Computed values

[HSE06] Fe3CoTa4 [P4/mmm]: atomic volume = 14.8 Å³ per atom